DFT results

With a collision-limit estimate on CCSD(T)//PBE0-D3(BJ), we obtain for the gas-phase reaction Bi(NMe2) → Bi + NMe2 (remark: not checked against measurements; a ground state's spin is unsure) a log10 of the upper limit to the high-pressure-limit rate constant (s⁻¹) at 200 °C of 0.4, a log10 of the upper limit to the high-pressure-limit rate constant (s⁻¹) at 300 °C of 3.1 and a log10 of the upper limit to the high-pressure-limit rate constant (s⁻¹) at 400 °C of 4.9.
With a collision-limit estimate on PBE0-D3(BJ), we obtain for the gas-phase reaction [La(SMe)3]2 → 2 La(SMe)3 (remark: not checked against measurements) a log10 of the upper limit to the high-pressure-limit rate constant (s⁻¹) at 200 °C of -11.2, a log10 of the upper limit to the high-pressure-limit rate constant (s⁻¹) at 300 °C of -5.9 and a log10 of the upper limit to the high-pressure-limit rate constant (s⁻¹) at 400 °C of -2.2.